DFT results

gas-phase dissociation TeH(SMe) → Te(SMe) + H / B2GP-PLYP-D3(BJ)//ωB97X-D3(BJ) (remark: not checked against measurements) / bond dissociation energy at 0 K 2.44 eV